| compound | case | functional | remark | local magnetic moment on the Rh atom in charge state 0, within its PAW sphere [Bohr magnetons] | local magnetic moment on the Rh atom in charge state -4, within its PAW sphere [Bohr magnetons] |
|---|---|---|---|---|---|
| alpha-silicon nitride | point defect Rh$_{Si}$, Wyckoff position 6c, coordinated by 4 N at an average distance of 1.74 Å | r2SCAN meta-GGA | the spin is unsure; this charge state isn't settled | 0.57 | 0.71 |